Calculated properties

a-Dy0.6Al0.4O1.5/4H-SiC interface | r²SCAN (remark: a learned potential made the glass) | insulator density 6.412 g cm⁻³ | electronic dielectric constant of the gate insulator 3.357
P4/nmm HfSiS(001) on P-6m2 TaN(11-20) | r2SCAN+rVV10 | interfacial work of separation 1.70 J/m^2 | shortest interatomic distance across the interface 2.51 angstrom | contact potential difference Φ(HfSiS) − Φ(TaN) 0.07 eV
lanthanum scandate/lead hafnate interface, pseudomorphic on BiLuO3(001) | a dielectric-dependent hybrid with spin–orbit coupling | valence band discontinuity ΔEv (positive if higher in LaScO3) -0.702 eV | computed bandgap of LaScO3 5.973 eV | computed bandgap of PbHfO3 3.066 eV
single-layer platinum diselenide contacted by zirconium silicon selenide | r2SCAN+rVV10 | unrelaxed work of separation W_sep 0.283 J/m^2 | interface distance d 3.346 angstrom | contact work function 4.903 eV | ΔE_vac on adding the sheet 0.155 eV